MgCdSnS3 (P3m1) (on the lattice of MgPbSnS3) was studied in r2SCAN, where its mean nearest-neighbour (NN) spacing equals 2.770 Å and its mean bond length between the Cd site and its 6 nearest neighbours equals 2.819 Å.
CuLi (Pm-3m) was studied in BEEF-vdW, where its mean density of states in a window of roughly ±0.2 eV centred on EF equals 0.299 states/eV per atom.
Within r²SCAN+rVV10, Au2InNi (I-4m2) (constrained to the Au2AgIn lattice) is found to have a calculated VBM–CBM gap of 0.00 eV.
Al2In2P3As (P3m1) was studied in HSE06, where its calculated Eg (direct) equals 2.166 eV.
CFO3RbSr (P-6m2) was studied in HSE06+BSE, where its binding energy of the lowest Q = 0 exciton equals 2.026 eV and its index of refraction at 589 nm (excitons included) equals 1.613.
Cs2Mg2S4Sr (C2/m) was studied in WC, where its V/N equals 28.9 A^3/atom.
Within r2SCAN, HgS4Zn3 (P-43m) is found to have a calculated VBM–CBM gap of 1.73 eV.
Ba2O6RuSr (I4/m) was studied in SevenNet-l3i5 (machine-learned potential) (remark: not the ground state), where its elastic constant C11 equals 146.6 GPa, its elastic constant C12 equals 78.60 GPa, its elastic constant C13 equals 68.86 GPa, its elastic constant C33 equals 190.7 GPa and its elastic constant C44 equals -75.18 GPa.
N4RuVZr2 (P3m1) (constrained to the Zr2NbVN4 lattice) was studied in HSE06, where its calculated VBM–CBM gap equals 0.00 eV.
Within PET-OMat-S (machine-learned potential), Cd2HgS2Te (Imm2) (+3% equibiaxial strain in (010)) is found to have a V/N of 30.5 A^3/atom.
BN2Na2Rb (I4/mmm) was studied in rev-vdW-DF2 (remark: doubtful), where its hole conductivity effective mass (directional harmonic mean) equals 2.276 mₑ.
Within MS1, Ag2CdCl6Sr (R3) is found to have a V/N of 26.9 A^3/atom.